Computed values

HSE gives an O vacancy near the o-Hf0.5Zr0.5O2(100)/a-SiO2 interface (mixed Hf/Si coordination (1 Hf, 1 Si), 0.6 Å inside a-SiO2 from interface 1) (remark: one site in one model; includes a wider rearrangement of the stack; not converged with the cell's size; this method missed its lab check) an Et − EV (+2/0, o-Hf0.5Zr0.5O2) of 4.19 eV, a transition level below conduction band of orthorhombic Hf0.5Zr0.5O2 (+2/0) of 1.37 eV, a (+2/0) charge transition level above the VBM of amorphous SiO2 of 4.74 eV and a (+2/0) charge transition level below the CBM of amorphous SiO2 of 2.73 eV.
harmonic transition-state theory on optB88-vdW//rev-vdW-DF2 gives the reaction Mo((CH3)3CN)2(CH3NCH2)(N(CH3)2)* → Mo((CH3)3CN)2(N(CH3)2)* + CH3NCH2* on Mo(321) (remark: the same calculation in rev-vdW-DF2 missed its lab check on barriers) a log10 of the forward rate coefficient in s⁻¹ at 200 °C of 7.6, a log10 of the forward rate coefficient in s⁻¹ at 300 °C of 8.6, a log10 of the forward rate coefficient in s⁻¹ at 400 °C of 9.2 and a common logarithm of the rate constant of the back reaction in s⁻¹ per site, at 300 °C and unit coverages of -5.1.
RPBE on r2SCAN geometries gives aluminum diffusing by the vacancy mechanism in Nb4N3 [No. 139] (substitutional on the Nb site, paired with a Nb vacancy, chemical potentials limited by the elemental phases or spontaneous vacancy formation, competing compounds neglected) (remark: the same calculation in r2SCAN missed its lab check; diffusion in real samples may be far faster) a Nb-rich activation energy for diffusion via equilibrium vacancies of 4.50 eV and a N-rich activation energy for diffusion via equilibrium vacancies of 3.13 eV.
r²SCAN gives an O atom (bonded to 2 In and 1 Zn; to 3 In and 1 Zn without the defect; 2.78 Å from the defect) at an O vacancy holding one H (charge -1; as H on metal; the missing O was bonded to 3 In and 1 Zn; nearest metals Ga at 1.6 Å, In at 1.7 Å, In at 2.4 Å, Zn at 3.0 Å and In at 3.6 Å) in amorphous In-Ga-Zn oxide (In:Ga:Zn = 2:1:1) (remark: such values missed their lab check; a learned potential made the glass; metals trap two of the electrons, and in HSE06 such forms are almost never as stable as charge +1) a ¹⁷O quadrupolar coupling constant C_Q of 4.78 MHz and a quadrupole asymmetry parameter η of 0.34.
rev-vdW-DF2 gives SiH3 adsorbed on Ni/Si-terminated NiSi(111) a Bader net charge Q_ads of 0.07 e, a ΔΦ (after minus before adsorption) at one adsorbate per 1.16 nm² of -0.03 eV and a maximum harmonic vibrational wavenumber of the adsorbate of 2150 cm-1.
r2SCAN ΔSCF predicts that an O atom (neighbours Ga at 1.92 Å (which has 5 O), Ga at 1.96 Å (3 O), Ga at 2.03 Å (5 O), Ga at 2.10 Å (5 O); 3.53 Å from the defect) at an O vacancy (charge 0; the missing O was bonded to 3 Ga; nearest metals Ga at 1.2 Å, Ga at 1.9 Å, Ga at 2.5 Å, Ga at 3.3 Å and Ga at 3.4 Å) in amorphous Ga2O3 (remark: not checked against measurements; a learned potential made the glass; includes a lasting rearrangement of the glass) has an O 1s core-level shift (CLS) from the mean O binding energy in the pristine film of -0.02 eV.
optB88-vdW//rev-vdW-DF2 gives adsorbed C6H6 on the Si-terminated (111) surface of C54-phase TiSi2 at a preadsorbed Si coverage of 17.6 atoms nm⁻² (surface cell area 1.82 nm²) (remark: the same calculation in rev-vdW-DF2 missed its lab check on clean surfaces; the layer is metastable) an E_ads (negative if bound) of -0.57 eV.
r²SCAN predicts that an O atom (bonded to 4 Zn; 3.38 Å from the defect) at interstitial H (charge +1; as a hydroxyl; nearest metals Zn at 2.3 Å, Zn at 2.5 Å, Zn at 2.5 Å, In at 2.6 Å and Ga at 2.7 Å) in amorphous In-Ga-Zn-O (In:Ga:Zn = 1:1:4) (remark: not checked against measurements; a learned potential made the glass; without the cell's charged background, about 0.2 eV higher per unit of positive charge; with the core hole its sign may differ) has an initial-state O 1s binding energy relative to the average for oxygen in the defect-free film of 0.30 eV and an initial-state O 1s core-level binding energy shift relative to the same atom in the defect-free structure of 0.00 eV.
transition-state theory on RPBE//r2SCAN+rVV10 predicts that the reaction Si2H6(g) → Si2H5* + H* (dissociative adsorption) at the two atoms of one dimer (bare Si and bare Si) on clean Si(001)-2×1 with a single Sb atom immediately beneath the site (2.36 nm² surface cell) (remark: r2SCAN+rVV10 missed its lab check on barriers; its electronic state is in doubt) has a log10(rate/s⁻¹) per free site from the gas at 1 Torr, 400 °C of -1.9, a log10(rate/s⁻¹) per free site from the gas at 1 Torr, 600 °C of -1.1, a log10(rate/s⁻¹) per free site from the gas at 1 Torr, 800 °C of -0.5 and a log10(rate/s⁻¹) per free site from the gas at 1 Torr, 1000 °C of -0.1.
B2GP-PLYP-D3(BJ)//ωB97X-D3(BJ) gives the gas-phase ion-pair formation e⁻ + RuCpCl → RuCp⁺ + Cl⁻ + e⁻ (remark: not checked against measurements) a thermodynamic threshold (T = 0 K) of 7.10 eV.
GGA-PBEsol gives PdBi [No. 36] (geometry optimized at the r²SCAN level, axis convention b < a < c) a Fermi velocity averaged over the Fermi surface of 6.97 ×10⁵ m/s.
a collision-limit estimate on CCSD(T)//PBE0-D3(BJ) gives the gas-phase reaction Y(SiMe3)3 → Y(SiMe3)2 + SiMe3 (remark: not checked against measurements) a log₁₀ of the upper-bound high-pressure-limit rate coefficient in s⁻¹ at 200 °C of -6.1, a log₁₀ of the upper-bound high-pressure-limit rate coefficient in s⁻¹ at 300 °C of -1.6 and a log₁₀ of the upper-bound high-pressure-limit rate coefficient in s⁻¹ at 400 °C of 1.6.
r²SCAN gives lanthanum incorporated on the silicon sublattice in zinc-blende Ge0.5Si0.5 a N_unpaired (q = +1) of 0.0, a N_unpaired (q = 0) of 1, a N_unpaired (q = -1) of 0.0 and a μ_La in the PAW sphere at defect charge state q = 0 of 0.06 Bohr magnetons.
PBEsol ΔSCF on r2SCAN geometries gives boron incorporated on the carbon sublattice next to hydrogen in an interstitial position in 4H-silicon carbide (4H polytype, charge 0, on the C site with 4 Si at 1.89 Å, atom: Si with 3 C at 1.88 to 1.91 Å and 1 B at 1.94 Å, 1.9 Å from the defect) (remark: such values missed their lab check; the frozen core may make Si's shifts 10 to 20% too large) a Si 2p XPS chemical shift vs. the equivalent site in the defect-free crystal of -0.45 eV and a ΔEB(Si 2p) relative to the perfect-crystal Si site average of -0.43 eV.
HSE06 ΔSCF on r2SCAN geometries predicts that a random atom in amorphous InGaZnO4 quenched at 270 K/ps (pristine) (remark: not checked against measurements; a learned potential made the glass) has a mean Ga 2p core-level binding-energy shift over 16 sites (relative to the Ga mean in the defect-free film) of 0.07 eV, a lowest Ga 2p core-level shift among 16 sites, relative to the mean Ga 2p binding energy of the defect-free film of -0.38 eV, a Ga 2p core-level binding energy shift relative to the Ga average in the defect-free film (maximum over 16 sites) of 0.60 eV, a dispersion (1 s.d.) of gallium 2p core-level shifts among 16 sites of 0.25 eV, a Ga 2p core-level shift (CLS) averaged over the 10 sites with 4 O as bonded neighbours and referenced to the mean Ga binding energy in the defect-free film of 0.13 eV and a Ga 2p core-level shift (CLS) averaged over the 6 sites with 5 O as bonded neighbours and referenced to the mean Ga binding energy in the defect-free film of -0.02 eV.
GGA-PBEsol predicts that Se on Si's site in diamond cubic Si [Fd-3m] (charge +1, 1 unpaired electron) (remark: from a small supercell, whose images affect the defect strongly) has a distance between Se and its 3 nearest Si neighbours of 2.52 Å, a stretching force constant between selenium and each of its 3 nearest silicon atoms of 2.4 eV/Å², a Se–Si distance (4th nearest Si atom) of 2.53 Å and a Se–Si stretching force constant for the 4th nearest Si atom of 2.9 eV/Å².
DLPNO-CCSD(T)/CBS//B3LYP-D4 plus ωB97M-V/SMD solvation predicts that Si–O bond scission by F⁻(aq) in the SiF3–OB(OH)2 cluster model of borosilicate glass (3 additional explicit water molecules, 1 M etchant, associative mechanism) (remark: this method missed its lab check; the change with temperature is unreliable) has a log10 of the Eyring rate constant per bond (s⁻¹) at 80 °C and 1 M etchant of 4.8.
B2GP-PLYP-D3(BJ)//ωB97X-D3(BJ) gives gaseous Mo(OH)2⁻ (quartet, anion of: dihydroxomolybdenum) (remark: spin-contaminated) a relative electronic energy of the sextet (quartet = 0) of 0.22 eV.
harmonic transition-state theory on RPBE//rev-vdW-DF2 predicts that the P2(a) → 2 P(a) step on a Mo3Si(110) slab with Si termination has a common logarithm of the rate constant of the back reaction in s⁻¹ per site, at 300 °C and unit coverages of 7.7.
ωB97X-D3(BJ) predicts that gaseous VO2⁻ (triplet, anion of: vanadium dioxide) has a V Hirshfeld charge of 0.07 e, a Hirshfeld partial charge on each oxygen atom of -0.54 e, a V Hirshfeld spin population of 2.06 and a Hirshfeld spin population per O atom of -0.03.
ωB97M-V//ωB97X-D3(BJ) gives the gas-phase dissociative ionization e⁻ + GeCl2(NMe2) → GeCl(NMe2) + Cl⁺ + 2 e⁻ (remark: not checked against measurements) a thermodynamic threshold (T = 0 K) of 14.93 eV.
r2SCAN+rVV10 gives the reaction BuSH → SBu* + H* (by S-H scission; BuSH = butanethiol) on hydroxylated monoclinic ZrO2(-111), with 4.5 bridging OH per nm² (1.33 nm² cell) a dTS(H–O) of the bond formed in the reaction of 1.36 Å, a dTS(S–Zr) of the bond formed in the reaction of 2.79 Å, a dTS(S–H) of the bond cleaved in the reaction of 1.52 Å and a lower bound on the saddle-point imaginary frequency of 457 cm-1.
r2SCAN+rVV10 predicts that Ruddlesden-Popper Sr5Ti4O13 ((001) film at +1% biaxial strain, space group Cmc21, the ideal Ruddlesden-Popper cell's axes a ≤ b) (remark: not checked against measurements; functionals disagree on how polar it is; its symmetry isn't settled) has an avg. Ti polar shift ∥ a of 0.050 Å, an average polar shift of Ti in the b direction of 0.050 Å and an avg. Ti polar shift ∥ c of 0.000 Å.
r²SCAN gives wurtzite AlN with Lu on 8.33% of the cation sites ((0001) film at -2% biaxial strain, one quasi-random Al44Lu4N48 cell) (remark: not checked against measurements) a unit-cell edge length a of 3.097 Å and a cell parameter c of 5.085 Å.